Calculations on Zr5CuSn3 (space group P63/mcm) with r2SCAN yield an interband contribution to ε2 at 3 eV of 13 and an interband contribution to ε2 at 5 eV of 11.
Calculations on Pd2Pt5P2 (palladium platinum phosphide) (space group P-1, no. 2) with r2SCAN yield an interband contribution to ε2 at 3 eV of 14 and an interband contribution to ε2 at 5 eV of 7.8.
With r2SCAN, we obtain for LaAu2GeSi (space group I4mm) an interband contribution to ε2 at 3 eV of 15 and an interband contribution to ε2 at 5 eV of 7.3.
With r2SCAN, we obtain for Ta5Sb (tantalum antimonide) (space group Cmmm, no. 65) an interband contribution to ε2 at 3 eV of 16 and an interband contribution to ε2 at 5 eV of 15.
Calculations on ordered Ta0.5Nb0.5Au (space group Cmm2, no. 35) with r2SCAN yield an interband contribution to ε2 at 3 eV of 16 and an interband contribution to ε2 at 5 eV of 11.
With r2SCAN, we obtain for intermetallic Ta2NbW (space group P4/mmm, no. 123) an interband contribution to ε2 at 0.5 eV of 44, an interband contribution to ε2 at 0.75 eV of 32, an interband contribution to ε2 at 1 eV of 14, an interband contribution to ε2 at 1.25 eV of 12, an interband contribution to ε2 at 1.5 eV of 14 and an interband contribution to ε2 at 2 eV of 15.
Calculations on intermetallic Ti2IrZn (space group P4/mmm, no. 123) with r2SCAN yield an interband contribution to ε2 at 3 eV of 12 and an interband contribution to ε2 at 5 eV of 9.8.
Calculations on NbW5Mo2 (space group I4/mmm) with r2SCAN yield an interband contribution to ε2 at 3 eV of 22 and an interband contribution to ε2 at 5 eV of 23.
With r2SCAN, we obtain for intermetallic Cu5In (space group P4/mmm, no. 123) an interband contribution to ε2 at 0.5 eV of 82, an interband contribution to ε2 at 0.75 eV of 21, an interband contribution to ε2 at 1 eV of 14, an interband contribution to ε2 at 1.25 eV of 8.4, an interband contribution to ε2 at 1.5 eV of 5.7 and an interband contribution to ε2 at 2 eV of 7.4.
With r2SCAN, we obtain for BaSrNi4Sn2 (space group P-6m2) an interband contribution to ε2 at 3 eV of 5.8 and an interband contribution to ε2 at 5 eV of 4.3.
With r2SCAN, we obtain for intermetallic V6Au (space group R-3, no. 148) an interband contribution to ε2 at 3 eV of 26 and an interband contribution to ε2 at 5 eV of 7.4.
Calculations on In2HfS3 (indium hafnium sulfide) (space group P21/m, no. 11) with r2SCAN+rVV10 yield an interband contribution to ε2 at 0.5 eV of 0.84, an interband contribution to ε2 at 0.75 eV of 0.79, an interband contribution to ε2 at 1 eV of 0.56, an interband contribution to ε2 at 1.25 eV of 1.4, an interband contribution to ε2 at 1.5 eV of 8.9 and an interband contribution to ε2 at 2 eV of 11.